compound & space group & case & theory & remark & result \\
\hline
Al$_6$Ge$_5$ & No. 167 & - & G0W0 with spin-orbit coupling & - & computed VBM–CBM gap 0.82 eV \\
CaBe$_2$N$_2$ & No. 140 & - & diffusion Monte Carlo on cohesion (with LDA's fixed nodes) & - & DMC cohesive energy 4.92 eV atom⁻¹ \\
Zr$_2$CoCuSn$_2$ & No. 156 & element: Zr & r²SCAN, initial state alone & - & mean initial-state Zr 3d5/2 core-level binding energy 179.48 eV; maximum Zr 3d5/2 BE difference between sites (initial-state estimate) 0.43 eV \\
Sm$_3$Co$_2$Ge$_3$ & No. 63 & - & r²SCAN & 4f moments left out & maximum local magnetic moment 1.43 Bohr magnetons; μ$_{0M}$ 0.00 T; modulus of the electron spin polarization P(E$_F$) 0.00 %; FM stabilisation energy against the most favourable competing order -9 meV per magnetic atom \\